Calculated properties

crystal & symmetry & case & theory & remark & result \\
\hline
InGaZnO4 (amorphous, low density, 5.53 g/cm³) & - & In atom (bonded to 6 O; 3.55 Å from the defect) at interstitial H (charge -1; as a hydroxyl; nearest metals Zn at 2.5 Å, Zn at 2.5 Å, In at 2.6 Å, Ga at 2.7 Å and Ga at 2.9 Å) & HSE06 on r2SCAN geometries & such values missed their lab check, which had only other elements; a learned potential made the glass; metals trap two of the electrons, and in HSE06 such forms are almost never as stable as charge +1 & quadrupole coupling C_Q of ¹¹⁵In 235 MHz \\
rutile SnO2 & P42/mnm & interstitial Si & r2SCAN with HSE06 band edges + a hydrogenic model with r2SCAN's band mass & a lower state may be missing; the host's gap may be too narrow & transition level above valence band (+1/0) 2.83 eV; transition level below conduction band (+1/0) 0.02 eV \\